Computed values

Calculations on In2Ga3AlP6 (Cm) with MACE-MPA-0 (machine-learned potential) yield a bulk modulus K of 78 GPa.
With PET-OMat-S (machine-learned potential), we obtain for MgZn4Te5 (R3m) a shear modulus (VRH average) of 17.23 GPa, a Young's modulus (Voigt–Reuss–Hill average) of 45.09 GPa, an elastic stiffness constant C11 of 66.15 GPa, an elastic stiffness constant C12 of 27.48 GPa, an elastic stiffness constant C13 of 22.95 GPa and an elastic stiffness constant C33 of 74.59 GPa.
With DFT-r2SCAN, we obtain for a Sb substitutional in a sheet of P (3.12% Sb-doped) a vertical distance between the top and bottom atoms of 1.665 Å, a mean distance between the dopant and its 3 nearest neighbours of 2.545 Å and a change in the in-plane area per atom of 1.537 %.
With DFT-PBEsol, we obtain for Li2BiNbO6 (R3) an a of 5.221 Å, a unit-cell parameter c of 14.01 Å, a mass per unit volume of 6.202 g/cm3, a nearest-neighbor distance averaged over all atoms of 1.970 Å and a mean Li–neighbor distance (3 nearest neighbors) of 2.008 Å.
Calculations on the (010) surface of GdScSi2 (Amm2) (8.3 Å film) with DFT-PBE yield a work function Φ of 3.6 eV.
Calculations on the (100) surface plane of HfGeO4 (Cmmm) (t_film = 6.5 Å) with DFT-PBE yield an ionization potential (IP) of 8.0 eV.
Calculations on In5As4Sb (I-4m2) with DFT-PBEsol yield a wavenumber of the lowest-lying optical phonon at the Brillouin zone centre (negative if imaginary) of 37.38 cm^-1.
Calculations on the (11-20) surface of rhombohedral Bi (R-3m) (9.2 Å film) with optB88-vdW (remark: doubtful) yield a DOS within ~0.2 eV of E_F of 0.206 states/eV per atom.
With DFT-PBEsol, we obtain for the (110) surface plane of zircon-type HfSiO4 (t_film = 9.3 Å) a γ_surf of 1.4 J/m^2.
With DFT-r2SCAN, we obtain for BaSrTiNbO6 (Pmmm) (remark: doubtful: it includes the strain energy of another functional's geometry) an enthalpy of formation of -3.2 eV/atom.
With PBE+D3(BJ), we obtain for ZrMoS3Te (P3m1) (remark: doubtful) a DOS within ~0.4 eV of E_F of 0.222 states/eV per atom.
Calculations on Na3LiH4 (Pm-3m) with DFT-PBEsol yield a m_h* (harmonic average over directions) of 0.959 m₀, a shear modulus (VRH average) of 23.67 GPa, a Young's modulus (Voigt–Reuss–Hill average) of 55.00 GPa, a frequency of the highest optical mode at Γ in the computed cell of 913.9 cm^-1, an isotropic Poisson ratio (VRH) of 0.162 and a polycrystalline longitudinal sound velocity of 6.619 km s⁻¹.
In the lab, AlPO4 (phase not stated) shows a formation enthalpy of -1733.8 kJ/mol (single crystal, 298 K). With SevenNet-l3i5 (machine-learned potential), we obtain for AlPO4 (P21) an enthalpy of formation of -2.7 eV/atom.
Calculations on substitutional As on the Te site in KBiTe2 (R-3m) (1-in-14 doping, with -0.8% equibiaxial strain parallel to (0001)) with DFT-HSE06 yield a calculated width of the largest electronic gap close to E_F of 1.201 eV, a calculated occupied-unoccupied gap of 0.280 eV, a total spin moment m_s of the cell of 1 Bohr magnetons and a largest on-site spin moment of 0.188 Bohr magnetons.
Calculations on a neutral vacant In site in Sc3InN4 (Pm-3m) (32-atom supercell) with DFT (LDA) (remark: doubtful) yield a total spin moment m_s of the cell of 0.249 Bohr magnetons and a largest on-site spin moment of 0.015 Bohr magnetons.
With rVV10, we obtain for substitutional N on the C site in CaC2-type LaC2 (1 of 16 replaced) (remark: doubtful: it includes the strain energy of another functional's geometry) a substitutional energy of -1.3 eV.
With PBE+D3, we obtain for the (0001) surface plane of LiAg2 (P-3m1) (t_film = 6.8 Å) a γ_surf of 1.0 J/m^2.
With DFT (LDA), we obtain for ZrTe2 (P-3m1) a DOS within ~0.2 eV of E_F of 0.345 states/eV per atom and an avg. Fermi velocity v_F of 5.392 10⁵ m/s.
Calculations on rock-salt AlAs with SCAN yield a DOS within ~0.2 eV of E_F of 0.361 states/eV per atom and an avg. Fermi velocity v_F of 7.643 10⁵ m/s.
With DFT-PBEsol, we obtain for WAl5 (P6322) a DOS within ~0.4 eV of E_F of 0.185 states/eV per atom.
Calculations on Ti4Ni4Si3Ge (P-43m) with MACE-MPA-0+D3(BJ) (machine-learned potential) yield a shear modulus (VRH average) of 74.99 GPa, a Young's modulus (Voigt–Reuss–Hill average) of 194.1 GPa, a frequency of the highest optical mode at Γ in the computed cell of 379.2 cm^-1, a mixing energy relative to TiNiSi and TiNiGe in the F-43m structure of -1.277 meV per atom, an isotropic Poisson ratio (VRH) of 0.294 and a polycrystalline longitudinal sound velocity of 6.697 km s⁻¹.
With DFT-r2SCAN, we obtain for the (10-10) surface plane of hcp Sr (P63/mmc) (t_film = 3.6 Å) a DOS within ~0.2 eV of E_F of 1.540 states/eV per atom.
With PBE+D3(BJ), we obtain for an isolated sheet of InGaSe2 (P63mc) (N = 3 layers) (remark: doubtful) an electron affinity (EA) of 4.9 eV.
With DFT-PBEsol, we obtain for CrWMo2O12 (P4) a mass per unit volume of 4.888 g/cm3, a nearest-neighbor distance averaged over all atoms of 1.762 Å, an a of 5.089 Å, a unit-cell parameter c of 8.130 Å, a mean W–neighbor distance (5 nearest neighbors) of 1.860 Å and a mean Cr–neighbor distance (5 nearest neighbors) of 1.755 Å.
With DFT-r2SCAN, we obtain for a (100)-oriented film of NbWSi4 (film thickness ca. 8 Å, Miller indices {001} referred to the underlying tetragonal lattice) a DOS within ~0.2 eV of E_F of 0.523 states/eV per atom.
Calculations on Ta3Mn3Sb2 (Pmm2) with DFT-PBEsol yield a total magnetic moment per atom of 0.7 Bohr magnetons per atom.
Calculations on the (010) surface plane of CaF2 (Pmc21) (t_film = 8.3 Å) with DFT-r2SCAN yield an electron affinity (EA) of 1.9 eV.
Calculations on a sheet of CrNbSe2S2 with DFT-PBEsol yield a DOS within ~0.4 eV of E_F of 0.489 states/eV per atom, a spin polarization near the Fermi level of 16.96 % and a largest on-site spin moment of 2.174 Bohr magnetons.
With DFT-PBEsol, we obtain for a neutral vacant P site in Ni2PAs (P3m1) (36-atom supercell) a DOS within ~0.4 eV of E_F of 0.479 states/eV per atom.
With DFT-PBE, we obtain for substitutional O on the N site (site 2 of 2) in beta-Si3N4 (P63/m) (1 of 16 replaced) a mean distance between the dopant and its 3 nearest neighbours of 1.824 Å and a relative change in volume per atom of 1.105 %.
With HSE06@PBE, we obtain for the (001) surface plane of scheelite-type PbMoO4 (t_film = 9.0 Å) a calculated energy band gap of 3.8 eV.
With DFT-PBEsol, we obtain for V substituting for Mo (site 1 of 2) in CaPbMo2O8 (I-4) (1 in 4) a substitutional energy of 0.5 eV.